Zn(C$_2$H$_5$)_ads + MoF$_5$_ads → Zn(C$_2$H$_5$)F_ads + MoF$_4$_ads over Mo(110) / RPBE//rev-vdW-DF2 (remark: this method puts whole depositions too far uphill) / reaction energy for separately adsorbed reactants and products: 0.46 eV
amorphous Si$_3$N$_4$ with surface densities of 4.3 NH$_2$ and 4.3 NH per nm², reaction [C5H7O2]* + HfI4 → I* + [C5H7O2]HfI3 at a full inhibitor layer of acetylacetone (enol) (bound by Hacac + NH2* → C5H7O2* + NH3; 3.4 per nm²), cell footprint 1.16 nm² / optB88-vdW//r²SCAN+rVV10 (remark: not checked against measurements; its edge-sharing tetrahedra may be unusually reactive; one patch of a glass that a learned potential made; the slab has a lower form) / energy change of reaction from isolated reactants to adsorbed products: -0.75 eV / net reaction energy with reactants and products at infinite separation: -0.27 eV
dissociation step *Co(CH$_2$CCH$_2$)(CO)$_3$ → *Co(CO)$_3$ + *CH$_2$CCH$_2$ on the (0001) facet of Co / r²SCAN+rVV10//rev-vdW-DF2 (remark: this method puts whole depositions too far uphill; its magnetic state may differ from rev-vdW-DF2's; a ligand is bound by another atom than usual; the program warned about an electronic state) / reaction energy for separately adsorbed reactants and products: 0.11 eV
CH$_3$CH$_2$CH$_2$CH* dissociation to CH$_3$CH$_2$CH$_2$C* + H* at the (0001) surface of ruthenium / RPBE//rev-vdW-DF2 (remark: not checked against measurements) / reaction energy for separately adsorbed reactants and products: -0.62 eV
bond cleavage in CH$_2$* yielding CH* + H* on ε-TaN(10$\bar{1}$1) terminated by N atoms / RPBE//rev-vdW-DF2 (remark: not checked against measurements) / reaction energy for separately adsorbed reactants and products: -0.71 eV
pristine Pt(111), reaction Mo(NMe2)4 → Mo(NMe2)3* + NMe2* (Mo(NMe2)4 = tetrakis(dimethylamido)molybdenum), cell footprint 1.07 nm² / rev-vdW-DF2//r²SCAN+rVV10 (remark: not checked against measurements; its electronic state is in doubt; other bonds change too) / reaction energy to the adsorbed products relative to the separated reactants (annealed surface): -3.35 eV
dissociation of adsorbed Si$_3$H$_8$ into adsorbed SiH$_3$SiHSiH$_3$ and H on the Co/Si-terminated CoSi(100) surface / r²SCAN+rVV10//rev-vdW-DF2 (remark: not checked against measurements; an adsorbate has partly split; the slab's lower magnetic state isn't used) / reaction energy for separately adsorbed reactants and products: -0.42 eV
reaction Co(tmeda)Cl* → CoCl* + tmeda* on Al/Co-terminated CoAl(110), tmeda: tetramethylethylenediamine / rev-vdW-DF2 (remark: this method puts whole depositions too far uphill; the program warned about an electronic state) / reaction energy for separately adsorbed reactants and products: 0.16 eV
surface decomposition of Ta(CH$_3$)Cl* to Ta(CH$_3$)* + Cl* on the Si termination of TaSi$_2$(10$\bar{1}$2) / rev-vdW-DF2 (remark: this method puts whole depositions too far uphill) / reaction energy for separately adsorbed reactants and products: 0.34 eV
amorphous SiO$_2$ with 4.1 OH/nm², reaction O-H* + O-SiH2I* → (O)2SiH2* + HI (later ligand exchange; following O-H* + SiH2I2 → O-SiH2I* + HI; the grafted Si is bonded to one O of the surface), cell cross-section 1.45 nm² parallel to the surface / HSE06-D3(BJ)//r²SCAN+rVV10 (remark: not checked against measurements; one patch of a glass that a learned potential made) / E$_{rxn}$ to fully separated products: 0.31 eV / ΔE$_r$ to the adsorbed product state, prior to desorption: -0.03 eV / energy of desorption of the gaseous product: 0.34 eV
pristine W(110), reaction [C2H3O2]* + HfCl4 → Cl* + [C2H3O2]HfCl3* at a full inhibitor layer of acetic acid (bound by AcOH → C2H3O2* + ½ H2; 7.4 per nm²), cell footprint 1.48 nm² / rev-vdW-DF2//r²SCAN+rVV10 (remark: not checked against measurements; a chelated product may be lower) / energy change of reaction from isolated reactants to adsorbed products: -0.96 eV
surface decomposition of CH$_3$CH$_2$CH$_2$C* to CH$_3$CH$_2$CHC* + H* on the Si termination of CoSi$_2$(111) / optB88-vdW//rev-vdW-DF2 (remark: not checked against measurements) / reaction energy for separately adsorbed reactants and products: -0.09 eV
bare TiN(100) surface, reaction [C4H9O3P]H* + HfCl4 → [C4H9O3P]HfCl3* + HCl at a full inhibitor layer of butylphosphonic acid (bound by BuPO3H2 → PC4H10O3* + ½ H2; 5.6 per nm²), less one molecule per cell,, cell footprint 1.78 nm² / optB88-vdW//r²SCAN+rVV10 (remark: not checked against measurements) / energy change of reaction from isolated reactants to adsorbed products: 0.61 eV
reaction RhO(hfac)* → Rh(hfac)* + O* on Rh(211), hfac: hexafluoroacetylacetonate / optB88-vdW//rev-vdW-DF2 (remark: this method puts whole depositions too far uphill) / reaction energy for separately adsorbed reactants and products: -0.02 eV
dissociation step *CCCC → *CCC + *C on the (111) facet of Ir / RPBE//rev-vdW-DF2 (remark: not checked against measurements) / reaction energy for separately adsorbed reactants and products: -0.37 eV
Si$_{0.5}$Ge$_{0.5}$(100) (2×1) reconstruction with one H on each atom of the dimers, etch step (*Ge)SiH3 + H(g) → *Ge• + SiH4(g) (H• breaking the last Si-Ge back bond, from the Si side; once the site has reacted with 2 H2), bonded neighbors of one Si in the initial state: H (1.48 Å), H (1.48 Å), H (1.49 Å), Ge (2.39 Å), lateral cell area 1.22 nm² / rev-vdW-DF2//r²SCAN+rVV10 (remark: not checked against measurements; its electronic state is in doubt; one random arrangement of the alloy) / energy of the adsorbed product state with respect to the separated reactants: -2.01 eV / ΔE$_{des}$ of the gaseous product: 0.25 eV
reaction Cu(C2H4)* → Cu* + C2H4* on Al-terminated θ-CuAl2(001) / optB88-vdW//rev-vdW-DF2 (remark: this method puts whole depositions too far uphill; the surface itself rearranges) / reaction energy for separately adsorbed reactants and products: -0.29 eV
F-Si(110) surface with each top Si atom singly terminated, etch step (*Si)SiF3 + *Si-F → *Si-*Si + SiF4(g) (SiF4 leaving, with a neighbour's F; once the site has reacted with 2 F2), computational cell spanning 1.25 nm² in the surface plane / r²SCAN+rVV10 (remark: this method missed its lab check on desorption; may include the relief of strain in an etched pit) / reaction energy (products separated): -0.67 eV / desorption energy E$_{des}$ of the volatile product: 0.36 eV
Ti(C$_2$H$_4$)F$_3$* → TiF$_3$* + C$_2$H$_4$* on Al-terminated γ-TiAl(110) / optB88-vdW//rev-vdW-DF2 (remark: this method puts whole depositions too far uphill) / reaction energy for separately adsorbed reactants and products: 0.79 eV
the reaction SiFI* → SiF* + I* on Ni/Si-terminated NiSi(010) (axes b < a < c) / rev-vdW-DF2 (remark: not checked against measurements) / reaction energy for separately adsorbed reactants and products: -0.35 eV
hydroxylated monoclinic HfO2(-111), with 2.3 terminal OH and 2.3 bridging OH per nm², reaction O-Hf(C5H5)(NMe2)2* + O3 → O-Hf(C5H5)(NMe2)(NMeCH2-OOOH)* (oxidant's insertion; following O-H* + HfCp(NMe2)3 → O-Hf(C5H5)(NMe2)2* + HNMe2; the grafted Hf is bonded to two O of the surface), 1.31 nm² cell / rev-vdW-DF2//r²SCAN+rVV10 (remark: not checked against measurements) / reaction energy from separated reactants to product: -1.90 eV / reaction energy at the most stable site found, from separated reactants to product: -2.18 eV
the reaction CH3CHCH* → CH3CCH* + H* on Al/Rh-terminated RhAl(110) / optB88-vdW//rev-vdW-DF2 (remark: not checked against measurements) / reaction energy for separately adsorbed reactants and products: -0.38 eV
reaction Ni(acac)* → Ni(CH3C(O)CHC(CH2)O)* + H* on Ni(111), acac: acetylacetonate / RPBE//rev-vdW-DF2 (remark: this method puts whole depositions too far uphill) / reaction energy for separately adsorbed reactants and products: 0.60 eV
dissociation of adsorbed NCH$_2$CHN into adsorbed NCHCHN and H on the Al/Ni-terminated NiAl(110) surface / r²SCAN+rVV10//rev-vdW-DF2 (remark: not checked against measurements) / reaction energy for separately adsorbed reactants and products: -0.12 eV